Simulation summary

compound & symmetry & system & method & remark & total spin moment m$_{s}$ of the cell [μB] & maximum atom-resolved spin moment [μB] \\
\hline
SrZrO$_{3}$ & Pnma & molybdenum incorporated on the zirconium sublattice, 25% Mo & PBEsol+U & - & 2 & 1.704 \\
Ta3Nb4N7 & P3m1 & Bi substituting for Ta (site 3 of 3), 16.7% Bi & HISS & doubtful & 0.248 & 0.025 \\